{"formula": "Ag3CdNiSe4", "sg": "P-43m", "case": "no spin", "xc": "LAK", "remark": "doubtful", "ΔE relative to the ferromagnetic (FM) start [meV per Ni atom]": 286.6}
{"formula": "SrNiO2", "sg": "Cmcm", "case": "spin polarisation off", "xc": "r2SCAN meta-GGA", "remark": "doubtful: it includes the strain energy of another functional's geometry", "ΔE relative to the ferromagnetic (FM) start [meV per Ni atom]": -0.55}
{"formula": "Pt3Ni4", "sg": "C2/m", "case": "spin polarisation off", "xc": "r2SCAN meta-GGA", "remark": "doubtful: it includes the strain energy of another functional's geometry", "ΔE relative to the ferromagnetic (FM) start [meV per Ni atom]": 162.3}
{"formula": "BaNi2PAs", "sg": "P4mm", "case": "antiferromagnetic order between adjacent (110) planes", "xc": "rVV10", "remark": "doubtful: it includes the strain energy of another functional's geometry", "ΔE relative to the ferromagnetic (FM) start [meV per Ni atom]": 9.09}